Calculated properties

At the r²SCAN level, HfSc₂Li₂S₆ [C2/m, monoclinic] shows a distance to the next valence band of 0.00 eV.
According to r²SCAN, HfCa₂O₄ [Pbam, orthorhombic] has a distance to the next valence band of 0.02 eV.
At the r²SCAN level, 2H-TaLiSe₂ shows a distance to the next valence band of 0.57 eV.
According to r²SCAN, NaCaAlF₆·H₂O [P2₁/c, monoclinic] has a distance to the next valence band of 0.00 eV.
At the r2SCAN+rVV10 level, In2Se3 [C2/m] shows a distance to the next valence band of 0.00 eV.
According to r²SCAN, Rb2CuAsO4 [P21/m] has a distance to the next valence band of 0.42 eV.
At the r2SCAN+rVV10 level, Sr₄As₂Te [Fd3̄m, cubic] shows a distance to the next valence band of 0.00 eV.
At the r2SCAN+rVV10 level, C₁₀H₁₆N₂S₂ [C2/c, monoclinic] shows a distance to the next valence band of 0.00 eV.
At the r2SCAN+rVV10 level, C9H4Cl3IO [P-1] shows a distance to the next valence band of 0.04 eV.
According to r2SCAN+rVV10, C₁₂H₈BrF₃N₂O₃ [P1̄, triclinic] has a distance to the next valence band of 0.01 eV.
At the r2SCAN+rVV10 level, ZnNa₂Ge₂Se₆ [I4/mcm, tetragonal] shows a distance to the next valence band of 0.00 eV.
At the r2SCAN+rVV10 level, C₈H₁₄O₄ [P1, triclinic] shows a distance to the next valence band of 0.08 eV.
According to r2SCAN+rVV10, Fr₄BrCl₃ [Cmmm, orthorhombic] has a distance to the next valence band of 0.00 eV.
According to r2SCAN+rVV10, C₂₂H₁₅Cl₂O₆P [P1, triclinic] has a distance to the next valence band of 0.02 eV.
At the r2SCAN+rVV10 level, C16H12Ca3N2O16 [P-1] shows a distance to the next valence band of 0.02 eV.
According to r2SCAN+rVV10, KNa4GeAs3 [Pnma] has a distance to the next valence band of 0.00 eV.
According to r2SCAN+rVV10, DyCsS₂ [R3̄m, rhombohedral] has a distance to the next valence band of 0.00 eV.
According to r²SCAN, Ca₄GeN₄ [P1̄, triclinic] has a distance to the next valence band of 0.01 eV.
At the r2SCAN+rVV10 level, Lu3SCl7 [P3m1] shows a distance to the next valence band of 0.24 eV.
According to r²SCAN, SnK₃F₇ [Cm, monoclinic] has a distance to the next valence band of 0.42 eV.
According to r2SCAN+rVV10, C₆H₁₈Cl₄N₂Pd [P1̄, triclinic] has a distance to the next valence band of 0.14 eV.
At the r²SCAN level, δ′-SrSiO3 [P21/c] shows a distance to the next valence band of 0.00 eV.
According to r2SCAN+rVV10, RbCl₄F [C2/c, monoclinic] has a distance to the next valence band of 0.00 eV.
At the r²SCAN level, Co₂TaScSb₂ [Pmn2₁, orthorhombic] shows a distance to the next valence band of 0.15 eV.
At the r2SCAN+rVV10 level, CdHgBaBr₆ [P312, trigonal] shows a distance to the next valence band of 0.00 eV.
According to r²SCAN, SnInLiO₄ [Imma, orthorhombic] has a distance to the next valence band of 0.00 eV.
At the r2SCAN+rVV10 level, Pb2ScInBr8 [P2/m] shows a distance to the next valence band of 1.25 eV.
At the r2SCAN+rVV10 level, RaHBr [P4/nmm] shows a distance to the next valence band of 0.48 eV.
According to r2SCAN+rVV10, C₂₀H₃₆Sn₂ [P1̄, triclinic] has a distance to the next valence band of 1.01 eV.
At the r2SCAN+rVV10 level, CeLi₂Cs₂S₄ [C2/m, monoclinic] shows a distance to the next valence band of 0.34 eV.
At the r2SCAN+rVV10 level, K₂CsBAs₂ [C2/c, monoclinic] shows a distance to the next valence band of 0.13 eV.
At the r2SCAN+rVV10 level, ErKTe₂ [R3̄m, rhombohedral] shows a distance to the next valence band of 0.00 eV.